DFT results

Calculations on trigonal MoW2GeC4 (P3m1, trigonal) (under biaxial strain of -1% in the (11-20) plane) with HSE06 yield a volume of 12.3 Å3/atom.
Calculations on rhombohedral HgCd3S2Se2 (R3m, rhombohedral) (under biaxial strain of +3% in the (10-10) plane) with HSE06 yield a volume of 28.1 Å3/atom.
With r2SCAN, we obtain for WC-type ZrSe a volume of 20.1 Å3/atom.
Calculations on orthorhombic ReWSSe3 (Pmn21, orthorhombic) with rVV10 yield a volume of 20.5 Å3/atom.
With r2SCAN, we obtain for hexagonal AgNaSe (P63/mmc, hexagonal) a volume of 22.2 Å3/atom.
With WC, we obtain for orthorhombic CsH2I (Pmmn, orthorhombic) (under biaxial strain of +0.8% in the (001) plane) a volume of 30.2 Å3/atom.
Calculations on Ni2AuSn2 (P3m1) (at 3 GPa) with HSE06 yield a volume of 16.4 Å3/atom.
Calculations on trigonal In2B2AsP3 (P3m1, trigonal) with PET-OMAD-S (machine-learned potential) yield a volume of 17.3 Å3/atom.
Calculations on orthorhombic WNb2TaP4 (Pmm2, orthorhombic) with OFR2 yield a volume of 15.3 Å3/atom.
With r2SCAN, we obtain for triclinic Tl2SiSe3 (P-1, triclinic) (under biaxial strain of -0.8% in the (001) plane) a volume of 29.7 Å3/atom.
With r2SCAN, we obtain for tetragonal Co2KP2 (I4/mmm, tetragonal) a volume of 17.5 Å3/atom.
Calculations on monoclinic Al3GaP3Sb (Cm, monoclinic) (at p = 1 GPa) with PET-OMat-S (machine-learned potential) yield a volume of 22.7 Å3/atom.
With PET-OMat-S+D3(BJ) (machine-learned potential), we obtain for KHCl2 (I4/mcm) a volume of 23.3 Å3/atom.
With r2SCAN, we obtain for tetragonal W7Nb (P4/mmm, tetragonal) a volume of 16.1 Å3/atom.
Calculations on triclinic GaLuRb2Br3Cl3 (P1, triclinic) with HSE06 yield a volume of 34.9 Å3/atom.
Calculations on orthorhombic GaCo2Y2 (Immm, orthorhombic) with PBEsol yield a volume of 17.6 Å3/atom.
Calculations on hexagonal Al2CuPtTi2 (P-6m2, hexagonal) with HSE06 yield a volume of 15.0 Å3/atom.
Calculations on Zn5S4Se (I-4) with PET-OMAD-S (machine-learned potential) yield a volume of 19.8 Å3/atom.
With PET-MAD-S 1.6 (machine-learned potential), we obtain for Rh2Cu3 (R-3m) (+1.5% biaxial strain in the (0001) plane) a volume of 12.9 Å3/atom.
With PBEsol, we obtain for monoclinic HgCdSeTe (Pm, monoclinic) (uniaxial strain ∥ [001]: +1.6%) a volume of 31.5 Å3/atom.
With PBEsol, we obtain for rhombohedral Au3BaSi (R3m, rhombohedral) a volume of 22.6 Å3/atom.
Calculations on HfTiAg (P4/nmm) with mBEEF yield a volume of 18.4 Å3/atom.
With PBEsol, we obtain for triclinic Ag2BeGeTe3Se (P1, triclinic) (under biaxial strain of -1.5% in the (001) plane) a volume of 26.1 Å3/atom.
Calculations on Ti4GaSiN2 (P-6m2) with PET-OMat-S (machine-learned potential) yield a volume of 12.8 Å3/atom.